formula; symmetry; system; theory; remark; result
Ta_6 cluster on the clean TaC(100) surface; -; not reacted with the substrate; PBEsol; "the same calculation in r2SCAN+rVV10 missed its lab check; a larger cell may hold a lower, longer shape"; energy of the heaped or upright form less the flat-lying form 1.38 eV
grain-boundary diffusion of O along the (10-12)[1-210] symmetric tilt boundary of hcp Ru; -; -; r²SCAN; this method missed its lab check; ΔE_seg (reference: most stable solute site in bulk Ru, negative = segregation favored) -1.27 eV
zinc oxide; -; Cu_Zn–V_O, charge +2, spin 1/2, about Cs symmetry, nucleus: Zn with 4 O at 1.95 to 1.97 Å, 3.33 Å from the atom with the most spin, mean of 2 alike; DD-PBE0 on HSE06 geometries; -; "⁶⁷Zn quadrupolar coupling constant C_Q -4.58 MHz; integrated spin magnetization in the atom's Voronoi volume 0.000 electrons"
gas-phase reaction HfCpMe3 → HfCpMe2 + Me; -; -; a collision-limit estimate on PBE0-D3(BJ); not checked against measurements; "log10 of the upper limit to the high-pressure-limit rate constant (s⁻¹) at 200 °C -15.8; log10 of the upper limit to the high-pressure-limit rate constant (s⁻¹) at 300 °C -9.7; log10 of the upper limit to the high-pressure-limit rate constant (s⁻¹) at 400 °C -5.5"
the gas-phase dissociation TiF(OH)2 → Ti(OH)2 + F; -; -; CCSD(T)//ωB97X-D3(BJ); not checked against measurements; bond dissociation energy (BDE) at 0 K 6.48 eV
amorphous SiO2 with 1.4 × 10¹⁴ free OH groups/cm²; -; etch step (*O)3Si(OH) + HF(g) + HF(g) → (*O)2SiF(OH) + *OH + HF(g) (HF breaking the Si-O back bond, with a second HF as the proton's relay), reaction site: Si, initial bonds to O: 1.62, 1.64, 1.64 and 1.66 Å, bond broken: 1.66 Å, cell area: 1.45 nm²; transition-state theory on r2SCAN+rVV10; "this method missed its lab check on barriers; a higher saddle may lie on the way; one patch of a glass that a learned potential made; one site of one small amorphous model; other bonds change too; the surface is metastable, as it has a lower form"; "log10 of the forward rate constant (s⁻¹) at 25 °C, starting from the adsorbed reactant -10.5; log10 of the forward rate constant (s⁻¹) at 250 °C, starting from the adsorbed reactant -1.0; log10 of the forward rate constant (s⁻¹) at 600 °C, starting from the adsorbed reactant 4.0"
loss of one H atom from adsorbed CH2C to the Co(0001) surface, leaving CHC* and H*; -; -; harmonic transition-state theory on optB88-vdW//rev-vdW-DF2; the same calculation in rev-vdW-DF2 missed its lab check on barriers; "log10 k_f(200 °C) in s⁻¹ 5.9; log10 k_f(300 °C) in s⁻¹ 7.1; log10 k_f(400 °C) in s⁻¹ 8.0; log10 of the reverse reaction rate per site in s⁻¹ at unit coverages and 300 °C 5.5"
4H-silicon carbide; No. 186; B_Si–H_i, 4H polytype, charge -1, spin 1/2, on the hexagonal site of Si, about C3v symmetry, nucleus: Si with 4 C at 1.88 to 1.89 Å, 4.77 Å from the atom with the most spin, mean of 3 alike; r2SCAN on HSE06 geometries; the isotropic part lacks core polarization; "A_iso(²⁹Si) -10.2 MHz; anisotropic HF interaction constant b for ²⁹Si (defined by A∥ = a + 2b) 0.12 MHz"